Computed values

ZrO2 in the monoclinic P21/c phase, La substituting on 3.12% of cation sites and Cl on 1.56% of anion sites, fully relaxed Zr31LaO63Cl supercell, one special quasi-random structure by r2SCAN+rVV10 -> effective number of nearest neighbors of Cl 3.3, mean bond length around Cl 2.578 Å